Q: What does r2SCAN+rVV10 give for a free-standing (001) film of 4 cation layers cut from polar orthorhombic (Pca21) HfO2 (polar axis c, bare, faces named by its polarization as cut) (remark: not checked against measurements; the film left that phase as it relaxed, and what it became depends on the search)?
A: The cation Bader charge averaged over cation layer 1 (layer 1 at the positive polar face) is 2.60 e, the cation Bader charge averaged over cation layer 2 (layer 1 at the positive polar face) is 2.67 e, the cation Bader charge averaged over cation layer 3 (layer 1 at the positive polar face) is 2.67 e and the cation Bader charge averaged over cation layer 4 (layer 1 at the positive polar face) is 2.60 e.

Q: What does CCSD(T)//ωB97X-D3(BJ) give for the gas-phase dissociative electron attachment e⁻ + AlH3(py) → AlH2(py) + H⁻ (py: pyridine) (remark: not checked against measurements)?
A: The reaction threshold energy from thermochemistry at 0 K is 2.70 eV.

Task: estimate the r2SCAN result for diffusion of interstitial Ga in argutite (GeO2) (path: the lowest for long-range travel along one line, charge +3) (remark: not checked against measurements).
Answer: migration barrier Em 0.38 eV

Q: What does CCSD(T)//PBE0-D3(BJ) give for the gas-phase reaction TeMe2 + H2O → TeMe(OH) + CH4 (remark: not checked against measurements; the barrier from the reactants' complex may be much higher)?
A: The enthalpy of activation at 298 K (one step, relative to separated reactants) is 261.9 kJ/mol.

Q: What does ωB97M-V//ωB97X-D3(BJ) give for dissociative attachment (e + Zn(NiPr2) → NiPr2⁻ + Zn, gas phase) (remark: not checked against measurements)?
A: The reaction threshold energy from thermochemistry at 0 K is -0.29 eV.

Task: estimate the PBEsol result for diffusion of interstitial Na in wurtzite AlN (P6_3mc) (path: the lowest for long-range travel within one plane, charge +1) (remark: depends on the cell's size; not checked against measurements).
Answer: minimum eigenvalue of ΔPij = Pij(saddle) − ⟨Pij(ground state)⟩, averaged over orientations, P being the elastic dipole tensor (positive for expansion) -0.8 eV, intermediate principal value of the saddle-point elastic dipole tensor relative to the orientation-averaged ground state (positive = expansive) -0.6 eV and highest principal value of the activation elastic dipole tensor (saddle point minus orientation-averaged ground state, positive for expansion) 15.1 eV

Task: estimate the r2SCAN+rVV10 result for the reaction SiH2Cl2(g) → SiH2Cl* + Cl* (dissociative adsorption; SiH2Cl goes to the Si atom and Cl to the Ge atom) at neighbouring atoms of two dimers in one row (bare Si and bare Ge) on otherwise H-terminated Si(001)-(2×1) (lateral cell area of 2.36 nm²).
Answer: d(Si–Si) at the TS (bond formed) 2.81 angstrom, d(Cl–Ge) at the TS (bond formed) 2.60 angstrom, d(Si–Cl) at the TS (bond cleaved) 2.16 angstrom and lower bound on the imaginary mode frequency at the first-order saddle point 54 cm⁻¹

Task: estimate the B3LYP-D4/C-PCM with no outer waters result for the aqueous [In(C2H4NO2)2(H2O)2]⁺ ion (octahedral, singlet, ligand bound by 2 amine N and 2 carboxyl O; ligand, in any protonation state: glycinate).
Answer: largest harmonic vibrational wave number ν̃ 3803 cm⁻¹

Task: estimate the r2SCAN-D4//ωB97X-D3(BJ) result for the gas-phase dissociation AlMe(iBu) → AlMe + iBu (remark: not checked against measurements).
Answer: D_0 1.82 eV

Q: What does LAK + Boltzmann transport with a constant mean free path give for AuLa (Pnma) (r2SCAN-relaxed structure, b < c < a) (remark: the same calculation in r2SCAN missed its lab check)?
A: The apparent carrier concentration from the magnitude of the mean Hall coefficient at 295 K is 2.40 ×10²² cm⁻³ and the Hall mobility μH at 295 K per nanometer of mean free path is 1.08 cm2/V·s.

Q: What does unimolecular rate theory on ωB97M-V//PBE0-D3(BJ) give for gaseous Ir(Me-amd)(CO)2 (10 Pa in 100 Pa of N2, Me-amd: N,N'-dimethylacetamidinate) (remark: this method missed its lab check on main-group rates)?
A: The log10 of the upper limit to the total single-step unimolecular decomposition rate in s⁻¹ at 100 °C is -18.7, the log10 of the upper limit to the total single-step unimolecular decomposition rate in s⁻¹ at 200 °C is -10.9, the log10 of the upper limit to the total single-step unimolecular decomposition rate in s⁻¹ at 300 °C is -5.8, the log10 of the upper limit to the total single-step unimolecular decomposition rate in s⁻¹ at 400 °C is -2.2 and the temperature at which the upper bound on the total single-step unimolecular decomposition rate constant reaches 0.01 s⁻¹ is 410 °C.

Q: What does r2SCAN+rVV10 give for one triplet O2 molecule in Si32P4O74 model of phosphosilicate glass with one phosphorus atom per eight silicon atoms (at one cell's bottleneck, in a ring of 9 Si, 1 P and 10 O atoms, centred 2.06 Å from the nearest atom of the undisturbed glass, closest contact O to O 2.51 Å, at the transition state) (remark: the glass is a bond-switching model; the search can miss sites where the gas takes an electron or reacts)?
A: The QTAIM charge of the molecule is -0.04 e, the integrated spin density on the molecule divided by the free-molecule value is 0.98, the bond length r of the molecule is 1.224 angstrom, the maximum displacement d_max of any glass atom is 0.48 angstrom and the strain energy of the glass network is 0.29 eV.

Task: estimate the PBE0-D3(BJ)//ωB97X-D3(BJ) result for the gas-phase dissociation ZrMeCl2 → ZrCl2 + CH3 (remark: not checked against measurements).
Answer: D_0 3.08 eV

Q: What does harmonic transition-state theory on RPBE//rev-vdW-DF2 give for *IrCl3 → *IrCl2 + *Cl over Ir(111) (remark: a bond is so stretched that an adsorbate may be little more than its pieces; it probably has a faster way to split)?
A: The 300 °C reverse rate constant per site at unit coverages, log10(k/s⁻¹) is 6.2.

Task: estimate the PBEsol result for the band of the skeletal bend at C bonded to Mo and O (mixed with the skeletal bend at Mo bonded to five C and O; the 3rd highest in wavenumber of 4 such; one mode per cell) at the reacting site after the step Mo(CO)6 → Mo(CO)5* + CO on α-cristobalite SiO2(101) with 4.9 single silanols per nm² (1.6 nm² cell) (remark: not checked against measurements; the product may have lower forms).
Answer: infrared intensity per cell for polarization perpendicular to the surface 0.2 km/mol

Q: What does LDA give for perovskite SrTiO3 with 1 Y for Ti and 1 Nb for Ti in 8 formula units (lowest arrangement found, stress-free, space group P1, pseudocubic axes a ≤ b ≤ c) (remark: the same calculation in r2SCAN+rVV10 missed its lab check; the cell is polar, so this may be a frozen ferroelectric's response; omits the quantum motion that keeps real SrTiO3 non-polar)?
A: The polar soft-mode frequency ωSM along a is 160 cm⁻¹, the frequency of the soft mode polarized along b is 57 cm⁻¹, the soft-mode wavenumber along c is 57 cm⁻¹, the relative contribution of the soft mode to the lattice dielectric constant along a is 0.10, the Δε_soft/ε_ion along b is 0.13 and the soft-mode share of the c-axis lattice permittivity is 0.10.

Task: estimate the r2SCAN on rescaled RPBE geometries result for interstitial O in Ni (Fm-3m) (ferromagnetic, under 1 bar each of H2O and H2, if no compound forms) (remark: the same calculation in RPBE missed its lab check on heats of solution; this functional tends to overestimate metals' moments).
Answer: log10 of the oxygen solubility (atoms per host atom) at 100 °C -41.9, log10 of the oxygen solubility (atoms per host atom) at 400 °C -24.1 and log10 of the oxygen solubility (atoms per host atom) at 800 °C -15.7

Task: estimate the RPBE//rev-vdW-DF2 result for cyclo[C(CH(CH2)2)CCHC(CH3)(O)CCH] adsorbed on Ru(10-15) (remark: the same calculation in rev-vdW-DF2 missed its lab check).
Answer: formation energy taking CH4(g), H2O(g) and H2(g) as reference states 13.03 eV

Task: estimate the PBEsol result for interstitial C at the coincidence interface of Al3Sc(111) with N-terminated TiN(111) (one solute atom per 0.87 nm², matched at 1:4 surface cells, rotated by 0°, TiN strained by -3.4% and -3.4%) (remark: the same calculation in r2SCAN missed its lab check; an idealized interface, with no sites tried inside the TiN; the conductor would break within itself first).
Answer: Δ(2γ_int) per solute atom in the Rice-Wang model, solute on the TiN fracture surface (negative = embrittling) -1.91 eV

Q: What does optB88-vdW//r2SCAN+rVV10 give for the reaction [C2H5O]* + Hf(NMe2)4 → NMe2* + [C2H5O]Hf(NMe2)3 (Hf(NMe2)4 = tetrakis(dimethylamido)hafnium) at a full inhibitor layer of ethanol (bound by EtOH + OH* → C2H5O* + H2O; 4.7 per nm²), less one molecule per cell, on amorphous Ta2O5 surface with an OH density of 4.7 nm⁻² (slab cell with a surface area of 1.27 nm²) (remark: not checked against measurements; in the adsorbed product the ligand only bridges to the surface; one patch of a glass that a learned potential made; the slab has a lower form)?
A: The reaction energy before product desorption, relative to the separated reactants is -1.88 eV.

Q: What does r2SCAN + one-dimensional multiphonon theory with HSE06 coupling give for As on N's site next to a vacancy of Ga in wurtzite GaN (P63mc) (net spin 1 μB at charge -2 and 0 μB at charge -3) (remark: one charge would lose its carrier to a band; such values missed their lab check badly, and real capture can be far faster)?
A: The direct non-radiative multiphonon capture cross-section for electrons at 300 K, defect initially in charge state -2 is 6.2e-23 cm².

Q: What does r2SCAN give for an O atom (bonded to 2 In and 1 Ga; 1.73 Å from the defect) at interstitial H (charge +1; as a hydroxyl; nearest metals Ga at 2.3 Å, Ga at 2.4 Å, Ga at 2.5 Å, In at 3.1 Å and In at 3.2 Å) in amorphous indium-gallium oxide (1:5 In:Ga) (remark: not checked against measurements; a learned potential made the glass; without the cell's charged background, about 0.2 eV higher per unit of positive charge; with the core hole its sign may differ)?
A: The O 1s binding energy shift in the initial-state approximation, relative to the O mean in the pristine film is 0.27 eV and the initial-state ΔBE(O 1s) vs. the same atom without the defect is 0.44 eV.

Q: What does ωB97M-V//PBE0-D3(BJ) give for the gas-phase reaction Ru(iPr-amd)2(CO)2 → Ru(iPr-amd)2(CO) + CO (iPr-amd: N,N'-diisopropylacetamidinato) (remark: this method missed its lab check)?
A: The bond strength as the dissociation enthalpy at T = 298 K is 179.3 kJ/mol, the reaction Gibbs free energy at 298 K and 1 bar is 126 kJ/mol, the reaction Gibbs free energy at 500 K and 1 bar is 90 kJ/mol and the reaction Gibbs free energy at 700 K and 1 bar is 54 kJ/mol.

Task: estimate the CCSD(T)//ωB97X-D3(BJ) result for the gas-phase dissociation GeH2(tBu) → GeH2 + tBu (remark: not checked against measurements).
Answer: D_0 1.87 eV